{"formula": "amorphous Si75Y25 oxynitride with 40% N", "xc": "r2SCAN+rVV10", "remark": "a learned potential made the glass; this method failed its lab check; its conductivities tend to be low", "Allen-Feldman thermal conductivity at 300 K [W/(m K)]": 0.845, "thermal diffusivity at 300 K [mm²/s]": 0.422}
{"formula": "amorphous germanium-antimony-selenium-sulfur (18 at.% Ge, 45 at.% Sb, 6 at.% Se and 31 at.% S)", "xc": "r2SCAN+rVV10", "remark": "a learned potential made the glass; this method failed its lab check; its conductivities tend to be low", "Allen-Feldman thermal conductivity at 300 K [W/(m K)]": 0.158, "thermal diffusivity at 300 K [mm²/s]": 0.116}
{"formula": "amorphous As42Te58", "xc": "r2SCAN+rVV10", "remark": "a learned potential made the glass; this method failed its lab check; its conductivities tend to be low", "Allen-Feldman thermal conductivity at 300 K [W/(m K)]": 0.132, "thermal diffusivity at 300 K [mm²/s]": 0.106}
{"formula": "amorphous silver-germanium-tellurium (25 at.% Ag, 9 at.% Ge and 66 at.% Te)", "xc": "r2SCAN+rVV10", "remark": "a learned potential made the glass; this method failed its lab check; its conductivities tend to be low", "Allen-Feldman thermal conductivity at 300 K [W/(m K)]": 0.170, "thermal diffusivity at 300 K [mm²/s]": 0.125}
{"formula": "amorphous Ag19Se81", "xc": "r2SCAN+rVV10", "remark": "a learned potential made the glass; this method failed its lab check; its conductivities tend to be low", "Allen-Feldman thermal conductivity at 300 K [W/(m K)]": 0.175, "thermal diffusivity at 300 K [mm²/s]": 0.115}
{"formula": "amorphous As3S7", "xc": "r2SCAN+rVV10", "remark": "a learned potential made the glass; this method failed its lab check; its conductivities tend to be low", "Allen-Feldman thermal conductivity at 300 K [W/(m K)]": 0.177, "thermal diffusivity at 300 K [mm²/s]": 0.129}
{"formula": "amorphous Hf27.7Zr3.4La2.7O66.2", "xc": "r2SCAN+rVV10", "remark": "a learned potential made the glass; this method failed its lab check; its conductivities tend to be low", "Allen-Feldman thermal conductivity at 300 K [W/(m K)]": 0.856, "thermal diffusivity at 300 K [mm²/s]": 0.337}
{"formula": "amorphous SiB1.381 (mass density 2.279 g cm⁻³)", "xc": "r2SCAN+rVV10", "remark": "a learned potential made the glass; this method failed its lab check; its conductivities tend to be low", "Allen-Feldman thermal conductivity at 300 K [W/(m K)]": 0.782, "thermal diffusivity at 300 K [mm²/s]": 0.380}